DFT results

DFT-PBEsol gives H4CuO2Cl2 (space group C2/m) (remark: not the ground state) a mean distance d_avg of the 2 nearest atoms from the Cu site of 1.908 Å.
DFT-PBE gives CuCrWS4 (space group P2/m) a mean distance d_avg of the 2 nearest atoms from the Cu site of 2.153 Å.
DFT-PBE predicts that Cd3CuO4 (space group C2/m) has a mean distance d_avg of the 2 nearest atoms from the Cu site of 2.038 Å.